wurtzite GaN (P63mc), Mn on Ga's site next to Sc on Ga's site, charge -1, spin 5/2, about Cs symmetry, nucleus: Ga with 4 N at 1.90 to 1.96 Å, 3.18 Å from the atom with the most spin, mean of 2 alike by HSE06 → ⁶⁹Ga nuclear quadrupole coupling eQV_zz/h -13.1 MHz, asymmetry parameter of the electric-field-gradient (EFG) tensor 0.25, spin density integrated over the atom's Voronoi cell 0.010 electrons, integrated s spin density inside the atomic PAW sphere 0.002 electrons, atomic p spin population ρp (PAW sphere) 0.003 electrons, integrated d spin density inside the atomic PAW sphere 0.003 electrons
monoclinic gallium oxide, pair made of the O vacancy and the O vacancy, charge +1, spin 1/2, on the O site with 3 Ga at a mean 1.91 Å and the O site with 3 Ga at a mean 1.87 Å, about C1 symmetry, nucleus: Ga with 5 O at 1.91 to 2.04 Å, 3.34 Å from the atom with the most spin by DD-PBE0 on HSE06 geometries (remark: this charge is never the stable one) → ⁶⁹Ga nuclear quadrupole coupling eQV_zz/h 29.9 MHz, spin density integrated over the atom's Voronoi cell 0.101 electrons